1. unsupported (100) nanosheet comprising 6 cationic layers of orthorhombic Pca21-Hf0.5Zr0.5O2, polar axis c, Hf and Zr in alternate planes, 1×2 cell, bare, doped with 1 Ba for Hf and 1 O vacancy per 51 Å² cell, dopants in the second cation layer at the face with the lower vacuum level before doping: r²SCAN on r²SCAN+rVV10 geometries (remark: the same calculation in r2SCAN+rVV10 missed its lab check; includes a lasting rearrangement of the host) E_seg(Ba) from mid-film, negative when favorable -0.675 eV per Ba